First-principles data

Task: estimate the HISS+SOC result for Cd2Ge2P3Sb (C2).
Answer: calculated smallest valence-to-conduction band gap at the same k-point 1.431 eV